DFT results

formula & space group & system & measured & method & theoretical minimum vertical band gap [eV] \\
\hline
ScAl3B2N6 & No. 1 & - & - & hybrid DFT (HSE06) & 4.017 \\
Ga4TeSe2S & P3m1 & - & - & hybrid DFT (HSE06) & 1.357 \\
KRbAl2Ge2O8 & No. 143 & - & - & DFT (PBE) & 3.729 \\
AuBiCl4 & No. 12 & - & - & mBJ & 1.610 \\
Sn4SSe7 & No. 5 & constrained to the Ge4SSe7 lattice & - & HSE06@PBE & 2.017 \\
GeSnS2Se2 & - & sheet, +1.2% biaxial strain in its plane & - & hybrid DFT (HSE06) & 1.206 \\
RbLiTaNbO6 & No. 146 & constrained to the KLiTaNbO6 lattice & - & HSE06@PBE & 4.552 \\
In3Al5N8 & No. 156 & +3% [0001] uniaxial strain & - & PBE0@PBE & 1.880 \\
zinc metasilicate ilmenite & - & - & - & DFT (r2SCAN) & 4.863 \\
ZnBi2Te4 & - & sheet & - & hybrid DFT (HSE06) & 1.597 \\
Ti3Se2O4 & No. 5 & - & - & DFT-LDA & 1.306 \\
Al2AsSb & No. 160 & (0001) biaxial strain, ε∥ = +1.5%, ε⊥ = 0 & - & PBE+D3(BJ) & 0.409 \\
titanium orthosilicate (TiSiO4) & No. 216 & 1.5 GPa & - & GW (G₀W₀@LDA) & 7.427 \\
Au2BiS3 & No. 14 & - & - & r2SCANh & 1.373 \\
3C-SiC & F-43m & +3% biaxial strain in the (001) plane & unstrained SiC (3C, F-43m): smallest direct gap = 6.0 eV (298 K) & DFT-LDA & 4.409 \\
Sr3CaSe4 & Cmmm & -2.4% biaxial strain in the (001) plane & - & GW (G₀W₀@PBEsol) & 3.380 \\
Be3ZnSe4 & No. 156 & - & - & hybrid DFT (HSE06) & 3.937 \\
Y2Ga2AlN5 & No. 119 & - & - & DFT (PBE) & 1.205 \\
hetaerolite (zinc manganese oxide) & - & - & band gap = 1.7 eV (spinel, p-type) & DFT (PBE) & 0.977 \\
Cs3Bi7Se12 & No. 8 & under uniaxial strain of +2% in the [100] direction, other dimensions fixed & - & DFT (PBEsol) & 0.559 \\
zinc silicon nitride (ZnSiN2) & No. 156 & 3 GPa & - & PBE+D3(BJ) & 0.961 \\
Zn2SeS & No. 115 & (001) biaxial strain, ε∥ = +2%, ε⊥ = 0 & - & GW (G₀W₀@PBE) & 2.480 \\
rhombohedral caesium germanium chloride & - & +1.5% [1-100] uniaxial strain & - & GW (G₀W₀@LDA) & 3.775 \\
aluminum orthoniobate (AlNbO4) & No. 115 & - & - & WC & 2.259 \\